Simulation summary

## N–Zn pair (neutral atoms, isolated), lowest-lying state found, taken as positive with the positive pole at Zn
scalar-relativistic r2SCAN results
dipole moment (0.9 Å apart): 1.14 D
dipole moment (1 Å apart): 1.75 D
dipole moment (1.1 Å apart): 1.44 D
dipole moment (1.2 Å apart): 2.21 D
dipole moment (1.3 Å apart): 2.81 D
dipole moment (1.4 Å apart): 3.24 D

## gaseous Cu(SiClF2)
ωB97X-D3(BJ) results
dipole moment: 5.67 D